compound; space group; case; theory; remark; result
hydroxylated monoclinic ZrO2(-111), with 4.5 bridging OH per nm²; -; "surface Zr atom (bonded to 6 O, and to Cl of the adsorbate; 1.6 Å below the adsorbate-free surface's top heavy atom; one of 2 alike) beside the adsorbed product of the step O-H* + TiCl4 → O-TiCl3* + HCl, coverage 0.75 per nm²"; HSE06 ΔSCF on r2SCAN+rVV10 geometries; "its lab check passed, but had no case like this; the product may have lower forms; less sure for a transition metal in a compound"; XPS chemical shift of Zr 3d5/2 from the substrate component 0.06 eV
short-circuited bottom SrRuO₃(001) (SrO-terminated) / tetragonal P4mm PbTiO₃(001) / top Pd(001) capacitor; -; 17 cation planes thick, ending in TiO2, cubic perovskite SrRuO3 and fcc Pd strained to fit the film, abrupt single-domain model, polarized away from the top interface; r2SCAN+rVV10; "not checked against measurements; carriers spilled into the film in r2SCAN+rVV10, so barriers and fields reflect a pinned band edge, not the interface"; "zero-field polarization along the film normal for the mid-film geometry 69.3 μC cm⁻²; D-field in the middle of the film 66.8 μC cm⁻²"
gaseous GaCl3(NHMe2); -; name: trichloro(dimethylamine)gallium; binary-encounter-Bethe (BEB) theory on G0W0 levels//ωB97X-D3(BJ); not checked against measurements; "ionization rate constant Kiz for Maxwellian electrons at Te = 2 eV 3.9e-16 m³/s; ionization rate constant Kiz for Maxwellian electrons at Te = 3 eV 3.7e-15 m³/s; ionization rate constant Kiz for Maxwellian electrons at Te = 5 eV 2.7e-14 m³/s; ionization rate constant Kiz for Maxwellian electrons at Te = 10 eV 1.4e-13 m³/s"
inward O diffusion step at the RhAl(110) surface terminated by Al and Rh; -; 1.3 O atoms/nm², from its most stable site up to 2.15 Å deep to that 2.15 to 4.3 Å deep; RPBE + harmonic transition-state theory on rescaled rev-vdW-DF2 geometries and vibrations; not checked against measurements; "log₁₀ rate constant (s⁻¹) at 200 °C 8.4; log₁₀ rate constant (s⁻¹) at 300 °C 9.1; log₁₀ rate constant (s⁻¹) at 400 °C 9.7"
zinc-blende ZnSe; F-43m; Au on Zn's site, in its lowest form at each charge; r²SCAN; not checked against measurements; "relaxation volume in charge state +1 with the Fermi level at the valence band maximum 7.1 Å³; defect relaxation volume in charge state +1 at EF = E_CBM 17.6 Å³; lower bound over defect orientations of the formation energy change per unit tensile biaxial strain in the (001) plane, charge +1, Fermi level at VBM -52 meV/%; maximum dE_f/dε over defect orientations for biaxial tensile strain in the (001) plane, q = +1, EF at the VBM -10 meV/%; lowest slope of formation energy vs. tensile strain among defect orientations, uniaxial stress along [110], charge +1, Fermi level at the valence band maximum -53 meV/%; strain coefficient of the formation energy (tension positive) for uniaxial loading along [110] with free lateral relaxation, most positive over orientations, charge +1, Fermi level at EV 1 meV/%"
dissociation of adsorbed SiHCl₃ into adsorbed SiHCl₂ and Cl on the F-covered, Si-terminated NbSi₂(10-12) surface (16.3 F nm⁻²); -; 1.53 nm² cell; harmonic transition-state theory on r2SCAN+rVV10//rev-vdW-DF2; "the same calculation in rev-vdW-DF2 missed its lab check on clean surfaces' barriers; the surface itself rearranges; the layer rearranges into a higher form than its reference, and a lower one may exist; an adsorbed state may be short-lived; the layer has a lower arrangement that the search missed; the barrier may be too high, as the path starts above the reactants' lowest state; may include a further rebuilding of the surface"; log₁₀(k_−1/s⁻¹), reverse step, per site with θ = 1 for each reacting adsorbate, T = 300 °C -11.5
Pt(111) (clean surface); -; "surface Pt atom (bonded to 9 Pt, and to Cl of the adsorbate; level with the adsorbate-free surface's top heavy atom; one of 3 alike) beside the adsorbed product of the step SiCl4 → SiCl3* + Cl*, coverage 0.94 per nm²"; r2SCAN ΔSCF on r2SCAN+rVV10 geometries; "its lab check passed, but had no case like this; the program warned about the relaxation's electronic state; the product may have lower forms"; "EB(Pt 4f7/2) (EF = 0, calibrated to one experimental line) 70.95 eV; XPS chemical shift of Pt 4f7/2 from the substrate component -0.11 eV; initial-state part of BE(Pt 4f7/2) − BE(substrate Pt 4f7/2) -0.23 eV; core-hole screening contribution to the Pt 4f7/2 BE shift relative to the substrate signal 0.12 eV"
a-InGaO (In:Ga = 1:5); -; O atom (bonded to 1 In and 2 Ga at 1.81 to 2.44 Å), defect-free, quenched sample 5; HSE06 on r2SCAN geometries; "such values missed their lab check; a learned potential made the glass"; C_Q (e²qQ/h) of ¹⁷O 6.84 MHz
a-GaZnO (Ga:Zn = 2:1); -; "Zn atom (with a share of the trapped electrons; neighbours O at 1.92 and 2.06 Å; nearest metal Zn at 2.42 Å; 1.62 Å from the defect) at an O vacancy (charge 0; the missing O was bonded to 2 Ga and 2 Zn; nearest metals Zn at 1.6 Å, Zn at 1.6 Å, Ga at 1.9 Å, Ga at 2.5 Å and Ga at 3.5 Å)"; r²SCAN; "not checked against measurements; a learned potential made the glass; with the core hole its sign may differ"; "initial-state Zn 1s binding energy relative to the average for zinc in the defect-free film 1.55 eV; Zn 1s binding energy shift in the initial-state approximation, relative to the same atom without the defect 0.72 eV"
amorphous In-Ga-Zn-O (In:Ga:Zn = 3:2:1); -; In atom (bonded to 6 O at 2.14 to 2.27 Å), defect-free, quenched sample 7; r²SCAN; "such values missed their lab check, which had only other elements; a learned potential made the glass"; "C_Q(¹¹⁵In) -60 MHz; ηQ 0.48"
uncovered Al(111) surface; -; "reaction F* + BF2* → BF3 (ligand's removal by a reducing agent's fragment; following BF3 → BF2* + F*; the grafted B is bonded to one Al of the surface), 1.10 nm² cell"; transition-state theory on rev-vdW-DF2//r2SCAN+rVV10; not checked against measurements; "log₁₀ of the first-order rate constant for barrier crossing at 100 °C, in s⁻¹ 11.4; log₁₀ of the first-order rate constant for barrier crossing at 200 °C, in s⁻¹ 11.5; log₁₀ of the first-order rate constant for barrier crossing at 300 °C, in s⁻¹ 11.6; log₁₀ of the first-order rate constant for barrier crossing at 400 °C, in s⁻¹ 11.7"
polar orthorhombic HfO₂ doped with 3.12% Sr (cation-site basis) with both compensating (1.56%) and uncompensated (1.56%) vacancies on the O sites; -; stress-free, one quasi-random Hf31SrO62 cell, uniform polarization reversal through the tetragonal structure; r²SCAN; "not checked against measurements; the tetragonal structure is distorted"; "polarization switching barrier 69.6 meV per formula unit; E_reversed − E_initial (dopants fixed in place) 36.9 meV per formula unit; ½ΔP on switching, c-axis component 47.5 μC cm⁻²"